A substitutional C dopant adjacent to a substitutional S dopant in Ge (at the measured lattice, charge +1, spin 1/2, about C3v symmetry, nucleus: Ge with 4 Ge at 2.45 Å, 5.76 Å from the atom with the most spin, mean of 3 alike) was studied in DD-PBE0 on HSE06 geometries (remark: the isotropic part lacks core polarization), where its isotropic ⁷³Ge hyperfine constant equals -3.49 MHz and its ⁷³Ge axial hyperfine parameter b (defined by A∥ = a + 2b) equals -0.88 MHz.

wurtzite GaN with Be on 4.17% of the cation sites and Zr on 4.17% of the cation sites (stress-free, one quasi-random Ga44Be2Zr2N48 cell) was studied in DFT (r2SCAN) (remark: not checked against measurements), where its static relative permittivity εr normal to c at constant strain equals 10.01 and its κ33 (static, fixed strain) equals 11.26.

Within DFT (r2SCAN), Ge at the [1-100](11-23) STGB in hcp Ru (tilt axis [1-100], boundary plane (11-23)) (solute at the Ru site with the most free volume, 1 atom per 0.83 nm²) (remark: this method missed its lab check) is found to have an energy of the segregated solute minus that of the solute on a substitutional site in bulk Ru of -0.86 eV.

the transition state for the gas-phase protolysis reaction Rh(CH2CHCH2)(CO)2 + CH3SH → Rh(CH3S)(CO)2 + CH3CHCH2 (reaction path with spin multiplicity 1) was studied in ωB97X-D3(BJ), where its absolute value of the imaginary frequency equals 1146 cm^-1 and its Hirshfeld group charge Q of the atoms originating from the first reactant equals -0.03 e.

A Ga atom (bonded to 4 O; to 5 O without the defect; 2.27 Å from the defect) at an O vacancy holding one H (charge +1; as H on metal; the missing O was bonded to 3 Ga; nearest metals Ga at 1.7 Å, Ga at 2.1 Å, Ga at 2.3 Å, Ga at 3.3 Å and Ga at 3.3 Å) in non-crystalline Ga2O3 was studied in DFT (r2SCAN) (remark: not checked against measurements; a learned potential made the glass; without the cell's charged background, about 0.2 eV higher per unit of positive charge; with the core hole its sign may differ), where its initial-state gallium 1s core-electron binding energy minus its mean value in the film without defects equals 0.17 eV and its initial-state Ga 1s core-level binding energy shift relative to the same atom in the defect-free structure equals 0.14 eV.

The reaction Si-H + H2S → Si-SH + H2 of one molecule with one Si-H bond in amorphous SiC:H dielectric whose H atomic fraction is 42% (represented by Si40C44H60) (one 1.48 Å bond chosen as representative, whose attacked Si has 1 H, 1 C and 2 Si neighbours and whose leaving H has 1 Si) was studied in r2SCAN+rVV10 (remark: not checked against measurements; the glass is a bond-switching model), where its relative energy ΔE of the reactant complex (free gas + empty glass = 0) equals 0.08 eV.

Within r2SCAN+rVV10, the reaction NH3(g) + CH3* → NH2* + CH4(g) (exchange with a surface group; the molecule's H atom bonds to the surface group's C atom, and the rest of the molecule stays on the surface) at a surface Ga atom on GaN(0001) under −1.5% lateral strain with an adlayer of hydrogen outside the reaction site (H-covered to 0.75 monolayer, next to an H-covered Ga, 1.02 nm² periodic surface cell) is found to have a transition-state interatomic distance of the H–C bond made in the reaction of 1.26 Å, a TS bond length of the N–H bond that is cleaved of 1.56 Å, a TS bond length of the Ga–C bond that is cleaved of 2.25 Å and a lower bound on the imaginary vibrational wavenumber of the transition state of 788 cm^-1.

An O vacancy (charge +1; the missing O was bonded to 2 In, 1 Ga and 1 Zn; nearest metals Ga at 2.2 Å, Zn at 2.2 Å, In at 2.4 Å, In at 2.7 Å and In at 3.2 Å) in amorphous phase of In-Ga-Zn-O with 2:1:1 cation stoichiometry was studied in hybrid DFT (HSE06) (remark: not checked against measurements; a learned potential made the glass), where its energy relative to the average of the two neighboring charge states (positive if this form is never stable) equals 0.73 eV.